Simulation summary

Zr₅Ti₉S₂₈ [C2/m] | r2SCAN+rVV10 | formation energy: -1.60 eV/atom
CaHgGe [P6₃/mmc] | r2SCAN | formation energy: -0.52 eV/atom
Ca₂Os₂I [P6₃/mmc] | r2SCAN+rVV10 | formation energy: -0.56 eV/atom
AcPtH₂ [P6̄m2] | r2SCAN | formation energy: -0.58 eV/atom
Tl₄Hg₃F₄ [Pmm2] | optB86b-vdW | formation energy: -1.26 eV/atom
Zr₂Rh [P6₂22] | r2SCAN | formation energy: -0.58 eV/atom
Ag₂I₃Br₄ [R3̄m] | vdW-DF3-opt2 | formation energy: -0.15 eV/atom
lead(IV) iodide (PbI₄) [I4/mmm] | rev-vdW-DF2 | formation energy: -0.10 eV/atom
antiperovskite La₃InN | r2SCAN | formation energy: -1.04 eV/atom
Co3NiN [Pm-3m] | r2SCAN | formation energy: 0.08 eV/atom
β-gallium selenide | HSE06 | formation energy: -0.70 eV/atom; vs experimental value: GaSe (phase not stated): formation enthalpy = -38 kcal/mol (298 K)
Rb4UO5 [I4] | r2SCAN | formation energy: -2.37 eV/atom
Ag4Al3Si3O12Cl [P-43n] | r2SCAN | formation energy: -2.36 eV/atom
LiMgGa [P3m1] | PBEsol | formation energy: -0.20 eV/atom
LuRuZn2 [Fm-3m] | r2SCAN | formation energy: -0.20 eV/atom
Sb₃Te [P3̄m1], ISPIN = 1 | r2SCAN+rVV10 | formation energy: 0.02 eV/atom
TlY(TeO₃)₂ [P2₁/c] | r2SCAN | formation energy: -1.80 eV/atom
RbVB₂O₆ [Cc] | LDA | formation energy: -2.63 eV/atom
La₃Cd₂C [P4₁32] | r2SCAN | formation energy: -0.25 eV/atom
Hg₈Sb₃O₄F₁₅ [P1̄] | r2SCAN | formation energy: -1.69 eV/atom
RbBaIrH₆ [P6₃mc] | r2SCAN | formation energy: -0.61 eV/atom
K₂Hg₆S₇ [P4̄2₁m] | r2SCAN | formation energy: -0.51 eV/atom
IrSbS [Pmn21] | r2SCAN | formation energy: -0.55 eV/atom
chromium sulfide bromide (CrSBr) [F4̄3m] | r2SCAN+rVV10 | formation energy: -1.04 eV/atom
In₂Ge₃Se₂Cl₂ [P3̄m1] | r2SCAN+rVV10 | formation energy: -0.57 eV/atom
NaRhS₂ [R3m] | r2SCAN | formation energy: -0.92 eV/atom
LaNi4Sn [P-6m2] | PBEsol | formation energy: -0.31 eV/atom
olivine-type Mg₂GeSe₄ | r2SCAN | formation energy: -0.99 eV/atom
HfMnB₄ [P6/mmm] | r2SCAN | formation energy: -0.68 eV/atom
scandium tellurate (Sc₂TeO₆) [P312] | HSE06 | formation energy: -2.48 eV/atom
Zr₄HCl₄ [R3m] | r2SCAN+rVV10 | formation energy: -1.47 eV/atom
Ta2RuB2 [P4/mbm] | r2SCAN | formation energy: -0.73 eV/atom